SnGeTe3, Al substituting for Ge in a sheet, 1 in 6 by PBEsol (remark: doubtful: the average over energy may be far from the value at the Fermi level itself, and can even change the other way) -> average DOS within approximately ±0.4 eV of the Fermi level 0.387 states/eV per atom
orthorhombic Y$_2$Pt$_3$PdGe$_4$ in C222 by r²SCAN -> average DOS within approximately ±0.4 eV of the Fermi level 0.444 states/eV per atom